Simulation summary

Task: estimate the rev-vdW-DF2 result for HCHO adsorbed on Ru(0001) precovered with 1.9 (EtCp) per nm² (1.59 nm² cell).
Answer: minimum bond length from adsorbed-species carbon to surface ruthenium 2.14 angstrom, minimum bond length from adsorbed-species oxygen to surface ruthenium 2.15 angstrom, max. C-H bond length (adsorbate) 1.11 angstrom and d(C–O) in the adsorbate 1.42 angstrom